We ran Stillinger-Weber (force field) on Cd2Zn3S3Se2 (R3m) (+3% uniaxial strain along [0001]) and found that its elastic strain energy is 6.501 meV atom⁻¹ and its stress along the uniaxial loading direction (positive for tension) is 2.961 GPa.

When FeMnNi (#44) ((001)-plane biaxial strain: -1.2%) is calculated with PBEsol (remark: doubtful), the mean atomic volume is 10.0 Å^3/atom.

When GeSeSn₂Te₂ (#156) is calculated with LDA, the mean atomic volume is 27.5 Å^3/atom.

We ran SevenNet-l3i5 (machine-learned potential) on FeNi3B3 (Cc) (+1.6% biaxial strain in the (001) plane) and found that its elastic strain energy is 5.209 meV atom⁻¹ and its average in-plane stress (σxx + σyy)/2 (tensile > 0) is 5.833 GPa.

When Mg₃O₇Zn₄ (#160) (ordered, space group R3m, 29% unlike pairs) is calculated with MACE-MPA-0 (machine-learned potential), the lowest zone-centre optic mode frequency (negative when imaginary) is 48.37 1/cm.

We ran PBE on WRh (P4/mmm) and found that its ⟨dNN⟩ is 2.755 Å, its lattice parameter a is 2.755 Å, its lattice parameter c is 3.935 Å and its average distance from the Rh site to its 12 nearest neighbors is 2.764 Å.

We ran LAK on InBP2 (P-4m2) and found that its calculated Eg (direct) is 1.009 eV.

When NbO₆ScSn₂ (#123) is calculated with PBE, the ΔEf is -2.18 eV atom⁻¹.